Simulation summary

zirconium boride (ZrB₆) (R3̄m, No. 166), without spin polarization by r2SCAN -> density 4.35 g/cm³, cohesive energy 6.48 eV/atom, states at Fermi level 0.144 per eV per atom